{"formula": "MnRuRhSb", "sg": "F-43m", "case": "121Sb Mössbauer spectrum", "xc": "r²SCAN", "isomer shift (IS) at the Sb site relative to InSb [mm/s]": 3.67, "eQV_zz(Sb) [mm/s]": 0.00}